Simulation summary

rutile GeO2 [P42/mnm], Hg on Ge's site, charge -1, spin 1/2, about D2h symmetry, nucleus: Ge with 6 O at 1.85 to 1.90 Å, 3.45 Å from the atom with the most spin, mean of 4 alike / DD-PBE0 on HSE06 geometries (remark: the isotropic part lacks core polarization) / ⁷³Ge isotropic HF parameter a 1.94 MHz / anisotropic ⁷³Ge hyperfine coupling constant b (A∥ = a + 2b) -0.15 MHz
Ge, vanadium interstitial, at the measured lattice, charge +2, spin 3/2, about Td symmetry, nucleus: Ge with 4 Ge at 2.45 to 2.52 Å and 1 V at 2.86 Å, 2.86 Å from the atom with the most spin, mean of 6 alike / DD-PBE0 on HSE06 geometries (remark: the isotropic part lacks core polarization) / ⁷³Ge isotropic HF parameter a 0.06 MHz / anisotropic ⁷³Ge hyperfine coupling constant b (A∥ = a + 2b) -1.20 MHz
zinc-blende SiGe, point defect Co_i, an ordered alloy, charge 0, spin 3/2, about Td symmetry, nucleus: Ge with 4 Si at 2.40 to 2.43 Å and 1 Co at 2.80 Å, 2.8 Å from the atom with the most spin, mean of 6 alike / DD-PBE0 on HSE06 geometries (remark: the isotropic part lacks core polarization) / ⁷³Ge isotropic HF parameter a -6.45 MHz / anisotropic ⁷³Ge hyperfine coupling constant b (A∥ = a + 2b) 0.20 MHz